Simulation summary

crystal & space group & case & functional & remark & result & lab value \\
\hline
wurtzite AlSb & P63mc & +1.5% shear strain between [1-100] and [0001] & PBEsol & - & computed smallest direct gap 0.940 eV & unstrained AlSb (zincblende, F-43m): smallest direct gap 2.2 eV (300 K) \\
Y2Sc2AlN5 & C2/m & - & PET-OMAD-S (machine-learned potential) & without LO-TO splitting & highest zone-center phonon frequency 666 cm-1 & - \\
ordered Ta0.5Nb0.5C & P-6m2, hexagonal & - & PET-OMat-S (machine-learned potential) & - & formation energy -0.5 eV/atom & - \\
ZnNi4O5 & Immm, orthorhombic & +3% biaxial strain in the (001) plane & PBE & doubtful & density of states within about 0.2 eV of the Fermi level 0.280 states/eV per atom; spin polarisation near the Fermi level 5.74 %; energy relative to the unstrained cell 12.73 meV/atom & - \\